Within r²SCAN molecular dynamics, the recoil ejection of Si from the surface of rearranged form of bare β-Si3N4(0001) (kick along the outward normal to the Si atom, which has 4 Si-N bonds to the surface and lies 0.61 Å below the highest atom, 1.50 nm² cell at 0 K, one trajectory after a recoil of 19.68 eV) is found to have a spin moment inside the atomic spheres of the silicon at 43.07 fs of 0.39 μ_B, a spin moment inside the atomic spheres of the silicon at 53.1 fs of 0.43 μ_B, a spin moment inside the atomic spheres of the silicon at 66.2 fs of 0.46 μ_B, a spin moment inside the atomic spheres of the silicon at 80.64 fs of 0.51 μ_B and a spin moment inside the atomic spheres of the silicon at 100.58 fs of 0.54 μ_B.